First-principles data

bare α-quartz SiO2(0001), closed by siloxane bridges, surface O atom (bonded to 2 Si; 0.1 Å below the surface's top heavy atom; one of 21 alike) | r²SCAN on r²SCAN+rVV10 geometries | Bader charge of O (ground state): -1.60 e | Bader charge of O (with the core hole, counting its charge): -0.88 e | range of the initial-state O 1s shifts over the like atoms (highest less lowest): 0.14 eV
pristine α-Al2O3(0001), surface O atom (bonded to 2 Al, and to Ge of the adsorbate; 0.1 Å above the adsorbate-free surface's top heavy atom) beside reacted GeCl4 (split into Cl3Ge (on Al and O) and Cl (on Al)), surface concentration Γ = 0.73 nm⁻² | r²SCAN on r²SCAN+rVV10 geometries (remark: other products may be lower) | Bader charge of O (ground state): -1.46 e | Bader charge of O (with the core hole, counting its charge): -0.88 e
hydroxyl-covered β-Ga2O3(010) slab with 5.8 terminal and 5.8 bridging OH per nm² of surface, surface O atom (bonded to H and Ga, and to Hf of the adsorbate; 0.3 Å below the adsorbate-free surface's top heavy atom; one of 2 alike) beside the adsorbed product of the step O-H* + HfCl4 → O-HfCl3* + HCl, surface concentration Γ = 0.73 nm⁻² | r²SCAN on r²SCAN+rVV10 geometries (remark: the product may have lower forms) | Bader charge of O (ground state): -1.33 e | Bader charge of O (with the core hole, counting its charge): -0.82 e
baddeleyite (ZrO2), V(O)–V(O), charge 0, on the O site with 4 Zr at 2.15 to 2.27 Å, atom: O with 4 Zr at 2.13 to 2.34 Å, 2.5 Å from the defect | r²SCAN (remark: the vacancy's electrons may be shared out unevenly) | Bader charge of O (ground state): -1.38 e | change in the Bader charge of O (from the perfect crystal): -0.02 e
bixbyite In2O3 (Ia-3), interstitial H, charge +1, atom: O with 1 H at 0.99 Å, 4 In at 2.24 to 2.68 Å and 1 O at 2.60 Å, 1.0 Å from the defect | r²SCAN | Bader charge of O (ground state): -1.35 e | change in the Bader charge of O (from the perfect crystal): -0.06 e
baddeleyite-type HfO2, C(i) center, charge state +2 | r²SCAN | Bader charge of O (one atom 2.9 Å from the defect's centre): -1.35 e | Bader charge of Hf (mean over 2 atoms 2.9 Å from the defect's centre): 2.64 e | Bader charge of O (one atom 3.1 Å from the defect's centre): -1.35 e | Bader charge of O (mean over 2 atoms 3.2 Å from the defect's centre): -1.33 e | Bader charge of Hf (one atom 3.2 Å from the defect's centre): 2.65 e | Bader charge of Hf (one atom 3.3 Å from the defect's centre): 2.65 e
Mo(110)-(2×1)-O (θ = 1/2, 3-fold hollow sites), O atom (in C5H7O2; bonded to C, and to 3 Mo of the surface; one of 2 alike) of reacted acetylacetone (enol) (split into C5H7O2 (on Mo) and H (on Mo)), surface concentration Γ = 0.89 nm⁻² | r²SCAN on r²SCAN+rVV10 geometries (remark: other products may be lower) | Bader charge of O (ground state): -1.23 e | Bader charge of O (with the core hole, counting its charge): -0.78 e | adsorbate's gain of Bader electrons with the core hole (which overstates the charge transfer): 0.74
clean (100) surface of MgO, surface O atom (bonded to 5 Mg, and to Al of the adsorbate; 0.2 Å above the adsorbate-free surface's top heavy atom) beside intact adsorbed AlMe3, surface concentration Γ = 0.71 nm⁻² | r²SCAN on r²SCAN+rVV10 geometries | Bader charge of O (ground state): -1.72 e | Bader charge of O (with the core hole, counting its charge): -0.99 e
hydroxylated wurtzite ZnO(10-10), with 3.0 terminal OH, 3.0 bridging OH and 3.0 H2O per nm², surface O atom (bonded to H and 3 Zn; donating an H bond to O; 1.6 Å below the surface's top heavy atom; one of 4 alike) | r²SCAN on r²SCAN+rVV10 geometries | Bader charge of O (ground state): -1.30 e | Bader charge of O (with the core hole, counting its charge): -0.83 e
O-precovered Ru(0001) (0.25 ML, hcp sites, 2×2), O atom (in CH3O3S; bonded to S, and to Ru of the surface; one of 3 alike) of reacted MeSO3H (split into CH3O3S (on Ru) and H (on O)), surface concentration Γ = 0.99 nm⁻² | r²SCAN on r²SCAN+rVV10 geometries (remark: other products may be lower) | Bader charge of O (ground state): -1.29 e | Bader charge of O (with the core hole, counting its charge): -0.77 e | adsorbate's gain of Bader electrons with the core hole (which overstates the charge transfer): 0.38 | range of the initial-state O 1s shifts over the like atoms (highest less lowest): 0.09 eV
monoclinic HfZrO4 (Pc), Al(Hf)–H(i), polar orthorhombic phase, alternating Hf/Zr (001) layers, charge state -2 | r²SCAN | Bader charge of O (one atom 1.4 Å from the defect's centre): -1.41 e | Bader charge of O (one atom 1.6 Å from the defect's centre): -1.43 e | Bader charge of O (one atom 2.3 Å from the defect's centre): -1.29 e | Bader charge of O (one atom 2.4 Å from the defect's centre): -1.30 e | Bader charge of Hf (one atom 2.5 Å from the defect's centre): 2.61 e | Bader charge of O (one atom 2.6 Å from the defect's centre): -1.42 e
pristine surface of amorphous InGaZnO4, surface O atom (bonded to Zn, In and Ga; 2.3 Å below the adsorbate-free surface's top heavy atom) beside intact adsorbed SiMe3(NHSiMe3), surface concentration Γ = 0.86 nm⁻² | r²SCAN on r²SCAN+rVV10 geometries (remark: one small patch, and a learned potential made the glass; a bond of the surface opens) | Bader charge of O (ground state): -1.27 e | Bader charge of O (with the core hole, counting its charge): -0.81 e
α-quartz GeO2, V(Ge) center, charge state -4 | r²SCAN | Bader charge of O (mean over 2 atoms 6.1 Å from the defect's centre): -1.27 e
pristine NiSi(010) in the Pnma setting with b as the smallest lattice parameter, O atom (bonded to H and C, and to Ni of the surface) of intact adsorbed acetic acid, surface concentration Γ = 0.89 nm⁻² | r²SCAN on r²SCAN+rVV10 geometries (remark: the thin slab distorts; the surface is metastable, as it has a lower form; at best metastable, as a reacted form is lower) | Bader charge of O (ground state): -1.16 e | Bader charge of O (with the core hole, counting its charge): -0.77 e | adsorbate's gain of Bader electrons with the core hole (which overstates the charge transfer): 0.45